When a dilute solid solution of strontium in tetragonal Nb3Si is calculated with DFT (r2SCAN) (remark: it replaces Nb; with a chemical potential of 0.0 eV for the replaced atom), the heat of solution ΔH_sol from the pure element is 4.00 eV.
We ran DFT (r2SCAN) on a dilute solid solution of phosphorus in rock salt TiC (space group Fm-3m) (remark: it replaces C; with a chemical potential of -0.93 eV for the replaced atom) and found that its heat of solution ΔH_sol from the pure element is -0.01 eV.
We ran DFT (r2SCAN) on a dilute Cu solute in Yb3Pd (space group Pnma) (remark: it replaces Pd; with a chemical potential of -2.06 eV for the replaced atom) and found that its heat of solution ΔH_sol from the pure element is -0.48 eV.
When a dilute solid solution of tin in α-Ti is calculated with DFT (r2SCAN) (remark: it replaces Ti), the heat of solution ΔH_sol from the pure element is -1.01 eV, the solution enthalpy at the solid solubility limit is 0.36 eV, the solute relaxation volume is 3.3 Å³ per solute atom and the binding energy Eb of the most strongly bound adjacent solute–vacancy pair is 0.23 eV.
When a dilute solid solution of copper in NbAs (space group I41md) is calculated with DFT (r2SCAN) (remark: it replaces Nb; with a chemical potential of -1.35 eV for the replaced atom), the heat of solution ΔH_sol from the pure element is 2.15 eV.
We ran DFT (r2SCAN) on a dilute solid solution of strontium in A15 W (remark: it replaces W) and found that its heat of solution ΔH_sol from the pure element is 6.50 eV, its solute relaxation volume is 8.5 Å³ per solute atom and its binding energy Eb of the most strongly bound adjacent solute–vacancy pair is 3.31 eV.
We ran DFT (r2SCAN) on a dilute V solute in hcp Ru (space group P63/mmc) (remark: it replaces Ru) and found that its heat of solution ΔH_sol from the pure element is -0.70 eV, its solution enthalpy at the solid solubility limit is 0.07 eV and its solute relaxation volume is -0.4 Å³ per solute atom.
We ran DFT (r2SCAN) on the dilute B_Ge defect in CaAg2Ge2 (space group I4/mmm) (remark: with a chemical potential of -0.09 eV for the replaced atom) and found that its heat of solution ΔH_sol from the pure element is 1.54 eV.
When a dilute Ga solute in Co2AlSi2 (space group P-3m1) is calculated with DFT (r2SCAN) (remark: it replaces Al; with a chemical potential of -0.3 eV for the replaced atom), the heat of solution ΔH_sol from the pure element is 0.30 eV.
We ran DFT (r2SCAN) on a dilute P solute in YMg2Cu9 (space group P63/mmc) (remark: it replaces Cu; with a chemical potential of -0.1 eV for the replaced atom) and found that its heat of solution ΔH_sol from the pure element is -1.26 eV.
We ran DFT (r2SCAN) on a dilute solid solution of phosphorus in TiGeSi (space group C2/c) (remark: it replaces Si; with a chemical potential of -0.27 eV for the replaced atom) and found that its heat of solution ΔH_sol from the pure element is -0.73 eV.
We ran DFT (r2SCAN) on a dilute solid solution of gallium in TiCuGe (space group Pnma) (remark: it replaces Ge; with a chemical potential of -0.27 eV for the replaced atom) and found that its heat of solution ΔH_sol from the pure element is 0.02 eV.